Computed values

1. AlMe2Cl adsorbed on amorphous InGaZnO4 with 6.9 OH per nm², molecular adsorbate, areal density 0.86 nm⁻²: rev-vdW-DF2//r²SCAN+rVV10 (remark: not checked against measurements; one small patch, and a learned potential made the glass; the surface is metastable, as it has a lower form; a bond of the surface opens) adsorption energy (against half a free [AlMe2Cl]2 molecule) -1.32 eV
2. trimethylaluminum on Si(100)(2×1) with each dimer atom capped by one Cl, molecular adsorbate, areal density 0.85 nm⁻²: RPBE-D3//r²SCAN+rVV10 (remark: not checked against measurements; at best metastable, as a reacted form is lower in r2SCAN+rVV10) adsorption energy (against half a free Al2Me6 molecule) 0.10 eV
3. atomic B on the Ru/Si-terminated CsCl-type RuSi(110) surface, B coverage 1.4 atoms/nm², lowest-energy site: BEEF-vdW on rescaled rev-vdW-DF2 geometries (remark: the same calculation in rev-vdW-DF2 missed its lab check on pure metals) adsorption energy (B taken from gaseous BH3 minus 3/2 H2, negative if exothermic) 0.13 eV
4. AlMe3 adsorbed on bare Ge(100), with buckled dimers (p(2×2)), coverage 0.78 per nm², intact: ωB97M-V//r²SCAN+rVV10 (remark: the same calculation in r2SCAN+rVV10 missed its lab check; at best metastable, as a reacted form is lower in r2SCAN+rVV10) adsorption energy (against half a free Al2Me6 molecule) -0.27 eV
5. atomic hydrogen on Rh(100), H coverage 1.7 atoms/nm², lowest-energy site: BEEF-vdW on rescaled rev-vdW-DF2 geometries (remark: the same calculation in rev-vdW-DF2 missed its lab check on pure metals) adsorption energy (H taken from gaseous ½ H2, negative if exothermic) -0.31 eV
6. one H2O molecule on free-standing monolayer h-BN with a ten-atom hole (two fused rings) whose 8 rim atoms each carry one H, the relaxed defect's two sides differ, and one is called the upper: r²SCAN+rVV10 (remark: r2SCAN+rVV10 missed its lab check on the few such cases measured; the molecule can also react with the sheet) adsorption energy (in its physisorption well on the upper side, negative if bound) -0.370 eV, barrier to pass through the sheet from its physisorption well on the upper side 0.089 eV
7. AlCl3/α-Al2O3(1-102) adsorption system, bare surface, molecular adsorbate, areal density 0.82 nm⁻²: RPBE-D3//r²SCAN+rVV10 (remark: not checked against measurements) adsorption energy (against half a free Al2Cl6 molecule) -2.45 eV
8. Cl_ad on NiSi(010) (mixed Ni/Si termination), axes b < a < c, 1.7 Cl atoms/nm², most stable site: rev-vdW-DF2 (remark: this method missed its lab check on pure metals) adsorption energy (Cl taken from gaseous HCl minus ½ H2, negative if exothermic) -1.31 eV
9. AlCl3 adsorbed on bare amorphous HfO2, coverage 0.84 per nm², intact: HSE06-D3//r²SCAN+rVV10 (remark: not checked against measurements; one small patch, and a learned potential made the glass) adsorption energy (against half a free Al2Cl6 molecule) -3.15 eV
10. H-covered AlN(000-1), reaction InCH3(g) → InCH3* (adsorption of a growth species), H on three top atoms in four, 1.00 nm² cell: r²SCAN+rVV10 (remark: not checked against measurements) adsorption energy (negative if bound) -1.23 eV
11. AlCl3 adsorbed on hydroxylated rutile SnO2(110), with 4.7 terminal OH and 4.7 bridging OH per nm², coverage 0.78 per nm², intact: ωB97M-V//r²SCAN+rVV10 (remark: not checked against measurements; depends on the slab's thickness; a bond of the surface opens) adsorption energy (against half a free Al2Cl6 molecule) -1.62 eV
12. AlCl3 on the P-dimer-terminated InP(100)-(2×2) surface with one H on each dimer, molecular adsorbate, areal density 0.72 nm⁻²: RPBE-D3//r²SCAN+rVV10 (remark: not checked against measurements) adsorption energy (against half a free Al2Cl6 molecule) -1.12 eV
13. atomic H on the Si-terminated MnP-type RhSi(011) surface, axes b < a < c, 1.3 H atoms/nm², most stable site: RPBE on rescaled rev-vdW-DF2 geometries (remark: the same calculation in rev-vdW-DF2 missed its lab check on pure metals) adsorption energy (H taken from gaseous ½ H2, negative if exothermic) -0.11 eV
14. one H2 molecule on free-standing monolayer 1H-WS2 with one S vacancy in the upper face: RPBE-D3(0) on r²SCAN+rVV10 geometries (remark: r2SCAN+rVV10 missed its lab check on the few such cases measured; the molecule can also react with the sheet) adsorption energy (in its physisorption well on the upper side, negative if bound) -0.106 eV
15. 2×2-reconstructed GaP(001) covered with adsorbed hydrogen, reaction GaCH3(g) → GaCH3* (adsorption of a growth species), one H on each dimer, 1.18 nm² cell: rev-vdW-DF2//r²SCAN+rVV10 (remark: not checked against measurements) adsorption energy (negative if bound) -0.79 eV
16. one Ar atom on free-standing monolayer h-BN with a single B vacancy: rev-vdW-DF2 on r²SCAN+rVV10 geometries (remark: r2SCAN+rVV10 missed its lab check on the few such cases measured) adsorption energy (in its physisorption well, negative if bound) -0.099 eV
17. system of one H2S molecule and an unsupported graphene layer with a benzene-like C6 unit cut out and each of the 6 rim atoms functionalized with one H: RPBE-D3(0) on r²SCAN+rVV10 geometries (remark: r2SCAN+rVV10 missed its lab check on the few such cases measured) adsorption energy (in its physisorption well, negative if bound) -0.310 eV
18. AlCl3 on a free-standing WSe2 monolayer, molecular adsorbate, areal density 0.66 nm⁻²: RPBE-D3//r²SCAN+rVV10 (remark: not checked against measurements) adsorption energy (against half a free Al2Cl6 molecule) -0.29 eV
19. AlCl3 adsorption on GaN(0001) with F coverage of three quarters relative to the top Ga atoms, molecular adsorbate, areal density 0.95 nm⁻²: RPBE-D3//r²SCAN+rVV10 (remark: not checked against measurements; partly dissociated, with a bond stretched by over 18%; the slab has an unscreened polarization field; at best metastable, as a reacted form is lower in r2SCAN+rVV10; a bond of the surface opens) adsorption energy (against half a free Al2Cl6 molecule) -2.23 eV
20. AlCl3/Ti(0001), clean surface, molecular adsorbate, areal density 0.84 nm⁻²: rev-vdW-DF2 (remark: the same calculation in r2SCAN+rVV10 missed its lab check; the program warned about an electronic state; may include a change of the slab's magnetic state; at best metastable, as a reacted form is lower in r2SCAN+rVV10) adsorption energy (against half a free Al2Cl6 molecule) -2.94 eV
21. AlMe2Cl adsorbed on fluorinated bixbyite In2O3(111), with 10.1 F per nm², coverage 0.56 per nm², intact: rev-vdW-DF2//r²SCAN+rVV10 (remark: not checked against measurements; one of several forms of this termination; a bond of the surface opens) adsorption energy (against half a free [AlMe2Cl]2 molecule) -1.51 eV
22. trimethylaluminium on clean TaC(100), molecular adsorbate, areal density 0.78 nm⁻²: rev-vdW-DF2 (remark: the same calculation in r2SCAN+rVV10 missed its lab check) adsorption energy (against half a free Al2Me6 molecule) -1.46 eV
23. AlMe2Cl adsorbed on fluorinated anatase TiO2(101), with 5.2 terminal F and 5.2 bridging F per nm², molecular adsorbate, areal density 0.86 nm⁻²: ωB97M-V//r²SCAN+rVV10 (remark: not checked against measurements; a bond of the surface opens) adsorption energy (against half a free [AlMe2Cl]2 molecule) -0.07 eV
24. AlCl3* on bixbyite Y2O3(111) fluorinated to 9.3 F per nm², molecular adsorbate, areal density 0.52 nm⁻²: ωB97M-V//r²SCAN+rVV10 (remark: not checked against measurements; one of several forms of this termination) adsorption energy (against half a free Al2Cl6 molecule) -2.66 eV